Calculated properties

crystal; space group; case; method; remark; binding energy of interstitial I to the vacancy (positive if they attract, without zero-point energy) [eV]; binding energy of interstitial I to the vacancy (positive if they attract, with zero-point energy from RPBE) [eV]
Ni; Fm3̄m; I bound to a monovacancy, ferromagnetic phase, 12 Ni in the first coordination shell of I; PBEsol on rescaled RPBE geometries; "not checked against measurements; the lowest interstitial has a host atom off its site, which may take a high barrier to reach; in the undisturbed crystal it would dissolve less, bind to vacancies more strongly and perhaps move faster; the small cell strains the interstitial, raising its energy"; 6.25; 6.25